HISS run on Al₃MgBa [I4̄m2, tetragonal] finished: theoretical energy gap = 0.0 eV
r2SCAN+D3(BJ) run on Sn2TeO6 [P-31m] finished: theoretical energy gap = 2.1 eV
DFT-LDA run on Ga₅InP₆ [Pmm2, orthorhombic], shear strain of +0.75% between the [100] and [010] directions finished: theoretical energy gap = 1.2 eV
HSE06 hybrid DFT run on tetragonal Nb₅Ge₃ finished: theoretical energy gap = 0.0 eV [experimental value: band gap 0 eV (a metal, no gap)]
PBE0 run on Zn₃In₃Si₂TaO₁₄ [P321, trigonal] finished: theoretical energy gap = 4.4 eV
vdW-DF-C09 run on Zn₆Pd₂Pt [C2/m, monoclinic] finished: theoretical energy gap = 0.0 eV
HSE06 hybrid DFT run on V2MoTe6 [C2/m] finished: theoretical energy gap = 0.0 eV
GGA-PBEsol run on CoVGe [Pnma, orthorhombic], -1% equibiaxial strain in (100) finished: theoretical energy gap = 0.0 eV
r2SCANh run on H3PSe4 [Cm] finished: theoretical energy gap = 2.8 eV
M06-SX run on hexagonal MoSi₂, -0.8% equibiaxial strain in (101̄0) finished: theoretical energy gap = 0.7 eV
MS2 run on NbTaHfN₃ [P3m1, trigonal] finished: theoretical energy gap = 0.0 eV
GGA-PBEsol run on SnSiGe₂ [Pmc2₁, orthorhombic] finished: theoretical energy gap = 0.0 eV
r2SCAN+rVV10 run on SnZn₆SSe₆ [R3m, rhombohedral] finished: theoretical energy gap = 1.1 eV
HSE06 hybrid DFT run on Ba₃SiI₂ [Immm, orthorhombic] (remark: doubtful) finished: theoretical energy gap = 0.3 eV
vdW-DF run on C₅H₅N₃O [P1̄, triclinic], external pressure of 4 GPa finished: theoretical energy gap = 2.0 eV
r2SCAN meta-GGA run on NbPt2Al3 [P4/mmm] finished: theoretical energy gap = 0.0 eV
r2SCAN meta-GGA run on CaMoMnP2 [I-4m2] (remark: doubtful: it relaxed to a cell whose proportions differ from the given one's by over 8%) finished: theoretical energy gap = 0.0 eV
LAK run on B2NSb, sheet, +1.5% biaxial strain in its plane finished: theoretical energy gap = 0.4 eV
DD-r2SCANH run on In₂CdSiO₆ [R3̄, rhombohedral] finished: theoretical energy gap = 3.6 eV
r2SCAN-L run on AgPd₅ [C2/m, monoclinic], +2% equibiaxial strain in (001) finished: theoretical energy gap = 0.0 eV
HSE06 hybrid DFT run on Sc₃Ga₂InN₆ [Amm2, orthorhombic], +2% equibiaxial strain in (001) finished: theoretical energy gap = 1.3 eV
rVV10 run on C6H4Br2S [P21/c], at 1 GPa finished: theoretical energy gap = 2.4 eV
r2SCAN meta-GGA run on CdZnSn₂Te₄ [P3m1, trigonal] finished: theoretical energy gap = 0.2 eV
MS0 run on β-Co₂P₂O₇ finished: theoretical energy gap = 2.4 eV
HSE06 hybrid DFT run on PuSe2 [P4/nmm], +1.5% biaxial strain in the (001) plane, other dimensions held finished: theoretical energy gap = 0.0 eV
HSE06 hybrid DFT run on LiScZr2O6 [R3] finished: theoretical energy gap = 6.1 eV
HSE06+D3(BJ) run on In₂Sb₂S₃Te₃ [P2/m, monoclinic] finished: theoretical energy gap = 0.0 eV
r2SCAN+rVV10 run on SnCr₃ [Pm3̄n, cubic] finished: theoretical energy gap = 0.0 eV
HSE06 hybrid DFT run on V6N [P-31m], on the lattice of Mn6N finished: theoretical energy gap = 0.0 eV
HSE06 hybrid DFT run on Ti₄Cu₂Co [R3̄m, rhombohedral], lattice fixed to that of CoCu₂Al₄ finished: theoretical energy gap = 0.0 eV
HISS run on Al₃Y₂ [Cmcm, orthorhombic] finished: theoretical energy gap = 0.0 eV
GGA-PBEsol run on MgCoO2 [Pmmm] finished: theoretical energy gap = 0.0 eV